## amorphous SiO2 surface bearing 4.1 OH groups per nm², reaction O-[C5H13O2Si]* + HfCp(NMe2)3 → O-Hf(C5H5)(NMe2)2* + [C5H13O2Si]NMe2 (HfCp(NMe2)3 = (cyclopentadienyl)tris(dimethylamido)hafnium) at a full inhibitor layer of trimethoxy(propyl)silane (bound by Si(nPr)(OMe)3 + H* → SiC5H13O2* + CH4O; 2.8 per nm²), less one molecule per cell,, in-plane cell area 1.45 nm²
r2SCAN+rVV10 results
remark: an unconfirmed saddle; one patch of a glass that a learned potential made; the slab has a lower form
partial charge of the reacting O atom at the transition state from Bader analysis: -1.58 e
partial charge of the reacting Si atom at the transition state from Bader analysis: 3.18 e
partial charge of the reacting Hf atom at the transition state from Bader analysis: 2.42 e
partial charge of the reacting N atom at the transition state from Bader analysis: -1.52 e